Simulation summary

With HSE06 on r2SCAN+rVV10 geometries, we obtain for monolayer HfSSe on monolayer GaSe, Se-Hf-S from the bottom, in AbbA BaC stacking (site order bottom to top, uppercase = anion, coherently strained layers) (remark: not checked against measurements) a theoretical band gap of 1.42 eV.